Simulation summary

orthorhombic Ba2Mg6Si2Ge (space group Ima2); PBEsol; calculated Eg: 0.00 eV
trigonal Hf3Br2Cl4 (space group P3m1), -0.75% (0001) biaxial strain; rev-vdW-DF2; effective mass of electrons: 0.54 m_0
orthorhombic Nb4VB6 (space group Cmmm); r²SCAN; crystallographic density Dx: 7.039 g/cm³; average nearest-neighbor distance ⟨dNN⟩: 2.057 angstrom; length of lattice vector a: 3.121 angstrom; lattice parameter b: 22.59 angstrom; lattice parameter c: 3.261 angstrom; mean bond length between the Nb site and its 7 nearest neighbours: 2.414 angstrom
TiFe4Ir (space group F-43m), -1.2% uniaxial strain along [001]; vdW-DF-cx; total magnetic moment per atom: 1.10 μB per atom
monoclinic Zn2GeAs3 (space group Cm); HSE06; N(E) within ~0.2 eV of EF: 0.257 states/eV per atom
cubic yttrium zirconate (Y2Zr2O7) (space group Fd-3m), +3.6% strain along [001], no Poisson relaxation; HSEsol; calculated smallest direct gap: 4.394 eV
rhombohedral Ti3MnS6 (space group R-3); PBEsol; total magnetic moment per atom: 0.29 μB per atom
monoclinic CoI3 (space group C2/m), -1.6% axial strain in the [010] direction; SCAN+rVV10; calculated smallest direct gap: 1.007 eV
trigonal PbTeWO6 (space group P3); r²SCAN (remark: doubtful: two programs disagree under PBEsol); orientationally averaged effective hole mass (harmonic average): 1.611 m_0
trigonal PdNi6Au3Sn2 (space group P-3m1); SevenNet-0 (machine-learned potential); cell volume per atom: 14.6 Å3/atom
tetragonal Cu2ZnGaTe4 (space group I-4), -0.5% axial strain in the [100] direction; r²SCAN; length of lattice vector a: 5.978 angstrom; lattice parameter c: 12.04 angstrom; crystallographic density Dx: 5.964 g/cm³; average nearest-neighbor distance ⟨dNN⟩: 2.572 angstrom; shortest Zn nearest-neighbour distance: 2.633 angstrom; maximum first-shell Zn–neighbour separation r_max: 2.634 angstrom
hexagonal Cs2NaP (space group P63/mmc); BLYP+D3(BJ); formation energy from the elements: -0.54 eV per atom